Sn5S2SeTe2 (C2/m) by r2SCAN meta-GGA => mass density 5.877 g/cm^3, mean nearest-neighbour (NN) spacing 2.953 angstrom, lattice constant a 14.26 angstrom, b 4.294 angstrom, length of lattice vector c 10.49 angstrom, β angle of the conventional unit cell 119.2 degrees
V$_2$NiGe$_2$ (C2/m) by r2SCAN meta-GGA => mass density 7.475 g/cm^3, mean nearest-neighbour (NN) spacing 2.393 angstrom, lattice constant a 9.009 angstrom, b 3.881 angstrom, length of lattice vector c 8.523 angstrom, β angle of the conventional unit cell 114.2 degrees
CuSr$_2$SeO$_6$ (I4/m) by r2SCAN meta-GGA => mass density 5.861 g/cm^3, mean nearest-neighbour (NN) spacing 1.990 angstrom, lattice constant a 5.313 angstrom, length of lattice vector c 8.304 angstrom, average Se-site bond length (6 nearest neighbors) 1.824 angstrom
CdAgCr$_4$Se$_8$ (F$\bar{4}$3m) by r2SCAN meta-GGA => mass density 5.673 g/cm^3, mean nearest-neighbour (NN) spacing 2.548 angstrom, lattice constant a 10.75 angstrom, average Cd-site bond length (4 nearest neighbors) 2.599 angstrom
Ti$_{17}$O$_{47}$ (P2/m) by DFT (PBEsol) => mass density 3.046 g/cm^3, mean nearest-neighbour (NN) spacing 1.901 angstrom, lattice constant a 12.31 angstrom, b 3.798 angstrom, length of lattice vector c 18.80 angstrom, β angle of the conventional unit cell 103.8 degrees
MnPbBaO$_4$ (I4mm) by HSE06 hybrid DFT => mass density 7.803 g/cm^3, mean nearest-neighbour (NN) spacing 2.107 angstrom, lattice constant a 3.841 angstrom, length of lattice vector c 13.37 angstrom, average Pb-site bond length (9 nearest neighbors) 2.689 angstrom
C$_{12}$H$_{16}$HgN$_2$S$_8$ (C2/m) by rVV10 => mass density 2.006 g/cm^3, mean nearest-neighbour (NN) spacing 1.319 angstrom, lattice constant a 16.81 angstrom, b 7.790 angstrom, length of lattice vector c 9.628 angstrom, β angle of the conventional unit cell 122.1 degrees
Cr3Zn3O8 (R-3m) by r2SCAN meta-GGA => mass density 5.480 g/cm^3, mean nearest-neighbour (NN) spacing 1.972 angstrom, lattice constant a 5.904 angstrom, length of lattice vector c 14.46 angstrom, average Cr-site bond length (6 nearest neighbors) 1.974 angstrom
ZnCuRhHf (I$\bar{4}$m2) by r2SCAN meta-GGA => mass density 11.51 g/cm^3, mean nearest-neighbour (NN) spacing 2.732 angstrom, lattice constant a 3.972 angstrom, length of lattice vector c 7.506 angstrom, average Cu-site bond length (12 nearest neighbors) 2.758 angstrom
CoBaC$_2$O$_6$ (R$\bar{3}$m) by r2SCAN meta-GGA => mass density 4.317 g/cm^3, mean nearest-neighbour (NN) spacing 1.527 angstrom, lattice constant a 5.029 angstrom, length of lattice vector c 16.66 angstrom, average Co-site bond length (6 nearest neighbors) 2.066 angstrom
Au$_7$Ru (Fm$\bar{3}$m) by r2SCAN meta-GGA => mass density 18.04 g/cm^3, mean nearest-neighbour (NN) spacing 2.888 angstrom, lattice constant a 8.168 angstrom, average Au-site bond length (12 nearest neighbors) 2.888 angstrom
MgHfZnCd (Amm2) by r2SCAN meta-GGA => mass density 8.294 g/cm^3, mean nearest-neighbour (NN) spacing 2.849 angstrom